Simulation summary

Within r²SCAN, As2 Pt1 Rb2 (Cmcm, no. 63) is found to have a crystallographic density D_x of 5.53 g/cm3, a formation energy with respect to competing phases of 7 meV per atom and an energy of cohesion of 3.19 eV per atom.
The (01-15) face of Pd4 Zn1 (R-3m, no. 166) was studied in r²SCAN+rVV10, where its vacuum work function equals 5.09 eV.
Ag1 Sn3 Ti5 (P6_3/mcm, no. 193) was studied in r²SCAN+rVV10, where its E_form equals -0.36 eV per atom.
Within the study of doping limits (r²SCAN+rVV10, against HSE06's band edges), AgHg2GaS4 (I-42m) is found to have an n-type doping limit below the conduction band minimum of -0.11 eV and a lowest Fermi level attainable by p-type doping, referenced to the VBM of 0.56 eV.
Within r²SCAN, the (100) face of C4 Nb1 Ti5 (C2/m, no. 12) is found to have a vacuum work function of 3.55 eV.
Within r²SCAN, TiPtAl (P63/mmc) is found to have an E_form of -0.98 eV per atom.
Within r²SCAN, against HSE06's band edges, a sulfur interstitial in zinc selenide (ZnSe) is found to have a donor energy level below the bottom of the conduction band of 1.99 eV and an energy separation between the deepest defect level and the nearest band edge of 0.43 eV.
Mo1 O7 Sc1 V1 (P-1, no. 2) was studied in r²SCAN+U, where its total magnetic moment per atom equals 0.00 Bohr magnetons per atom.
Within r²SCAN, the (010) face of Cu2 In1 Mg6 (Immm, no. 71) is found to have a surface formation energy of 0.73 J/m2.
Within r²SCAN+rVV10, the (01-11) surface of SrCdSbH (P3m1) (remark: may be polar) is found to have a surface formation energy of 0.80 J/m2.
Within r²SCAN, Mo2 V4 W5 (C2/m, no. 12) is found to have an atomic volume of 14.9 Å³ per atom.
Within r²SCAN, of the electrons alone, at long wavelengths, wolframite-type indium tantalate is found to have a double refraction of 0.079 and a refractive index of 2.121.
Pd5 Rh1 (P-3m1, no. 164) was studied in r²SCAN+rVV10, where its weighted surface energy γ̄ (Wulff shape) equals 2.03 J/m2, its particle flatness (Wulff model) equals 1.04, its elongation of the equilibrium morphology equals 1, its sphericity (Wulff construction) equals 0.93 and its formation energy of a 5 nm nanoparticle equals 0.263 eV per atom.
Within r²SCAN, BaSrZrNbO6 (P4mm) is found to have an E_form of -3.32 eV per atom.
Within r²SCANh, Mg2 P2 Sr1 (P-3m1, no. 164) is found to have a calculated energy band gap of 2.27 eV.
Within r²SCAN, CuAu-ordered GaAlAs2 (P-4m2) is found to have an atomic volume of 22.8 Å³ per atom.
Dy1 In3 Mg2 (Cmmm, no. 65) was studied in r²SCAN, where its atomic volume equals 23.4 Å³ per atom.
Within HSE06, Ca3 Se4 Sn1 (Cmmm, no. 65) is found to have a calculated energy band gap of 2.42 eV.
Within the study of a defect (r²SCAN, against HSE06's band edges), a gold interstitial in ordered Sc0.25Ga0.75N (Cm, no. 8) is found to have an E_form (mid-gap Fermi level, growth conditions favoring the defect) of 4.56 eV and a midgap interstitial formation energy E_form relative to the elemental phase of 4.40 eV.
Within r²SCAN, Sc15SnGe32 (Cm) is found to have an E_form of -0.49 eV per atom.
B1 Cu16 Ga15 S16 Te16 (P1, no. 1) was studied in r²SCANh, where its calculated energy band gap equals 1.64 eV.
Ho1 In1 Te2 (R-3m, no. 166) was studied in r²SCAN+rVV10, where its elongation of the equilibrium morphology equals 1, its particle flatness (Wulff model) equals 1.78, its surface area fraction of the dominant form on the equilibrium crystal shape equals 42 %, its weighted surface energy γ̄ (Wulff shape) equals 0.39 J/m2, its formation energy of a 5 nm nanoparticle equals -1.014 eV per atom and its sphericity (Wulff construction) equals 0.86.
Within HSE06, La3In5O12 (Ia-3d) is found to have a total magnetic moment per atom of 0.00 Bohr magnetons per atom.
Within r²SCAN, a sulfur interstitial in N1 Zr4 (Cmce, no. 64) is found to have an E_bind (single S interstitial) of 3.13 eV, a ΔV on adding one S atom of 15.4 Å3 and a S-induced change in net cell magnetic moment (one atom added) of 0.00 Bohr magnetons.